DFT results

Compound, Space group, Method, Shear elastic modulus [GPa], E-modulus [GPa]
Ba4Nb2O9, "P321, No. 150", r2SCAN, 34, 90
CdInPS, "R3m, No. 160", r2SCAN, 26, 68
LiCd2InTe4, I-42m, r²SCAN+rVV10, 13, 34
ZrTa2B6, "P6/mmm, No. 191", r2SCAN, 230, 546